First-principles data

With PET-OMAD-S (machine-learned potential), we obtain for BaSrAgBi (F-43m) ((111) biaxial strain, ε = -2%) a strain energy of 4.792 meV atom⁻¹ and a mean in-plane stress σ∥ (positive = tensile) of -1.143 GPa.

Calculations on La4Ti3O12 (R-3) with DFT-r2SCAN yield a heat of formation of -3.71 eV/atom.

Calculations on Pt4Co4Al (I4/mmm) with SevenNet-0 (machine-learned potential) yield a heat of formation of -0.25 eV/atom.

With PET-OMat-S (machine-learned potential), we obtain for CuAl3As2S2 (P-4m2) (on the lattice of CuAl3As2Se2) a G_Hill of 35.30 GPa, a VRH-averaged elastic modulus E of 84.97 GPa, an elastic stiffness c11 of 105.5 GPa, an elastic stiffness c12 of 10.73 GPa, an elastic stiffness c13 of 30.15 GPa and an elastic stiffness c33 of 77.29 GPa.

With DFT-PBEsol, we obtain for a two-dimensional structure of AgSbGa2S5 (-1% equibiaxial in-plane strain) a strain energy of 1.547 meV atom⁻¹ and an average in-plane stress (tensile positive) of -1.536 N/m.

With DFT-PBEsol, we obtain for FeCo2Ge (P4/mmm) (ε_biax = +1.6% in the (001) plane, all other strains zero) an orbital contribution to the magnetic moment of the most magnetic element of 0.070 μB, a strain energy of 6.799 meV atom⁻¹ and a mean in-plane stress σ∥ (positive = tensile) of 6.199 GPa.

With DFT-r2SCAN, we obtain for TaNb2VO10 (Cm) (at 2 GPa) a volume per atom of 13.0 Å^3/atom.

Calculations on HfWAg (P4/nmm) with DFT-PBEsol yield a DOS within ~0.2 eV of EF of 0.465 states/eV per atom, a G_Hill of 75.19 GPa, a VRH-averaged elastic modulus E of 197.6 GPa, an elastic stiffness c11 of 281.3 GPa, an elastic stiffness c12 of 142.1 GPa and an elastic stiffness c13 of 137.5 GPa.

Calculations on Hf3VN (Pm-3m) (keeping the Hf3TaN lattice) with DFT-r2SCAN (remark: doubtful) yield a net magnetization of 0.00 μB/atom.

With HSEsol, we obtain for CSe2 (Pa-3) (at 1 GPa) a computed bandgap energy of 3.13 eV.

Calculations on Nb2O5 (C2/m) (+2.25% shear strain between [100] and [010]) with DFT-PBEsol yield a mh* (harmonic average over directions) of 1.169 m_e, a strain energy of 0.981 meV atom⁻¹ and a σ_shear of 0.797 GPa.

With DFT-r2SCAN, we obtain for PtPd2Ga (Fmmm) a density ρ of 13.32 g/cm³, an average nearest-neighbor distance of 2.563 Å, a lattice constant a of 7.452 Å, a lattice constant b of 7.734 Å, a unit-cell parameter c of 8.266 Å and an average nearest-neighbor distance at the 12-coordinate Ga site of 2.779 Å.

Calculations on AgAlS2 (P3m1) (sheared by +4.5% between the [1-100] and [0001] axes) with DD-RSH-CAM yield a computed bandgap energy of 2.96 eV. In experiments on unstrained AgAlS2 (chalcopyrite, I-42d), the band gap is 3.13 eV.

With HSE06+D3(BJ), we obtain for C18H10S2 (P2_1/c) (remark: without LO-TO splitting) a highest-frequency Γ mode without LO–TO splitting of 3232 cm-1.

Calculations on NiLu2S4 (Fd-3m) with DFT-PBEsol (remark: not the ground state) yield a volume per atom of 20.8 Å^3/atom.

With optB88-vdW, we obtain for C2N2S2Se (Pnma) (at 1.5 GPa) a computed bandgap energy of 1.94 eV.